r²SCAN on HSE06 geometries predicts that As on Al's site in alpha-Al2O3 in R-3c (charge +1, spin 1/2, about C3 symmetry, nucleus: Al with 6 O at 1.82 to 1.99 Å, 2.86 Å from the atom with the most spin, mean of 3 alike) (remark: this charge is never the stable one) has a quadrupole coupling constant CQ(²⁷Al) of -2.42 MHz and a N↑ − N↓ in the atom's Voronoi cell of -0.001 electrons.

DD-PBE0 on HSE06 geometries predicts that B(Al) in aluminium nitride (charge +1, spin 1/2, about Cs symmetry, nucleus: Al with 4 N at 1.88 to 1.90 Å, 4.62 Å from the atom with the most spin, mean of 2 alike) has a quadrupole coupling constant CQ(²⁷Al) of 1.36 MHz and a N↑ − N↓ in the atom's Voronoi cell of 0.003 electrons.